hybrid DFT (HSE06) run on ZrMg3 (space group P4/mmm, No. 123) finished: calculated energy gap = 0.0 eV